Calculations on the reaction O-ZnEt* + O3 → O-Zn(CH2CH2-OOOH)* (oxidant's insertion; following O-H* + ZnEt2 → O-ZnEt* + C2H6; the grafted Zn is bonded to one O and one OH of the surface) on wurtzite ZnO(0001) with a bridging hydroxyl coverage of 5.6 OH/nm² (lateral cell area of 1.08 nm²) with RPBE//r2SCAN+rVV10 (remark: not checked against measurements; an electron probably moves on adsorption; its electronic state is in doubt; the polar slab has an unscreened field; the surface has already gained unpaired spins) yield an adsorption energy before reaction (negative if bound) of -0.54 eV.

Calculations on the etch step (*N)2(*NH)SiBr + HF(g) → (*N)2(*NH)SiF + HBr(g) (HF replacing Br) on β-Si3N4(0001) with a mixed termination of 6.0 NH2 nm⁻² and 6.0 NH nm⁻² (1.50 nm² slab model) with HSE06-D3(BJ)//r2SCAN+rVV10 with a ωB97M-V cluster correction (remark: not checked against measurements) yield a reactant adsorption energy (negative if bound) of -0.69 eV, a ΔE_rxn with reactants and products at infinite separation of -0.49 eV, an energy of reaction from infinitely separated reactants to surface-bound products prior to desorption of -0.86 eV and a desorption energy E_des of the volatile product of 0.37 eV.

Calculations on the ligand transfer O* + Hacac → O-H* + acac*, which hands acac to a top Al atom (originally bonded to 3 O) on bare alpha-Al2O3(0001) (A = 1.37 nm² per surface cell) with r2SCAN+rVV10 (remark: not checked against measurements) yield an adsorption energy before reaction (negative if bound) of -2.11 eV and a reaction energy from the separated reactants to the product of -3.13 eV.

With RPBE//r2SCAN+rVV10, we obtain for the reaction MoF6 → MoF5* + F* (dissociative adsorption) on clean (111) surface of Ir (lateral cell area of 1.02 nm²) (remark: not checked against measurements) an adsorption energy before reaction (negative if bound) of 0.52 eV and a ΔE_rxn from the separated reactants to the product, at the most favourable site found of 0.96 eV.

Calculations on the etch step (*Si)SiHF2 + HCl(g) → *SiH + SiHClF2(g) (HCl breaking the last Si-Si back bond) on Si(111):H (1 H per top Si) (1.15 nm² slab model) with HSE06-D3(BJ)//r2SCAN+rVV10 with a ωB97M-V cluster correction (remark: not checked against measurements) yield a reactant adsorption energy (negative if bound) of -0.20 eV, a ΔE_rxn with reactants and products at infinite separation of -0.83 eV, an energy of reaction from infinitely separated reactants to surface-bound products prior to desorption of -1.06 eV and a desorption energy E_des of the volatile product of 0.23 eV.

Calculations on the etch step (*Ge)(*GeH)(*Si)SiH + HCl(g) → (*GeH)(*Si)SiHCl + *GeH (HCl breaking the Si-Ge back bond) on Si0.5Ge0.5(100)-(2×1), with one H on each dimer atom (at the Si that starts bonded to H at 1.49, Si at 2.36, Ge at 2.40 and Ge at 2.45 Å, whose 2.40 Å bond breaks, 1.22 nm² cell) with HSE06-D3(BJ)//r2SCAN+rVV10 with a ωB97M-V cluster correction (remark: not checked against measurements; one random arrangement of the alloy) yield a reactant adsorption energy (negative if bound) of -0.21 eV and a reaction energy from separated reactants to product of -0.12 eV.

Calculations on the reaction Ge2H6(g) → Ge2H5* + H* (dissociative adsorption) at two bonded surface atoms (bare Ge and bare Ge) on H-covered Ge(110) surface, apart from the reacting sites (lateral cell area of 1.36 nm²) with RPBE//r2SCAN+rVV10 (remark: not checked against measurements) yield an adsorption energy before reaction (negative if bound) of 0.21 eV and a reaction energy relative to the separated reactants of -0.82 eV.

With ωB97M-V//r2SCAN+rVV10, we obtain for the reaction Ga(CH3)3(g) → Ga(CH3)2* + CH3* (dissociative adsorption; Ga(CH3)2 goes to the N rest atom and CH3 to the Ga adatom) at an adatom and the nearest rest atom (bare Ga and bare N) on clean GaN(000-1)-(2×2) surface with Ga adatoms (lateral cell area of 1.05 nm²) (remark: not checked against measurements) an adsorption energy before reaction (negative if bound) of -2.47 eV and a reaction energy relative to the separated reactants of -3.85 eV.

With RPBE//r2SCAN+rVV10, we obtain for the etch step (*O)3SiF + CF4(g) → (*O)2SiF2 + *OCF3 (CF4 breaking the Si-O back bond) on F-terminated α-cristobalite SiO2(101) (4.9 F nm⁻²) (1.63 nm² slab model) (remark: not checked against measurements) a reactant adsorption energy (negative if bound) of 0.16 eV and a reaction energy from separated reactants to product of 1.47 eV.

With HSE06-D3(BJ)//r2SCAN+rVV10, we obtain for the etch step CH3F(g) → CH3 (on 1 O) + F (on 1 Ti) (CH3F breaking its C-F bond) on clean (101) surface of anatase TiO2 (A = 1.16 nm² per surface cell) (remark: not checked against measurements) an adsorption energy before reaction (negative if bound) of -0.58 eV and a reaction energy from the separated reactants to the product of -1.23 eV.

Calculations on the ligand transfer F* + SiCl4 → Cl* + SiFCl3, which hands Cl to a top Al atom (originally bonded to 6 F; already with 2 Cl in place of as many F) on α-AlF3(01-12) at its sixfold site (1.92 nm² cell) with HSE06-D3(BJ)//r2SCAN+rVV10 (remark: not checked against measurements) yield an adsorption energy before reaction (negative if bound) of -0.65 eV.

Calculations on the reaction MoOCl4 → MoOCl3* + Cl* (dissociative adsorption) on bare Co(0001) (0.84 nm² cell) with r2SCAN+rVV10 (remark: not checked against measurements) yield an adsorption energy before reaction (negative if bound) of -4.33 eV, a reaction energy relative to the separated reactants of -4.50 eV and a ΔE_rxn from the separated reactants to the product, at the most favourable site found of -4.78 eV.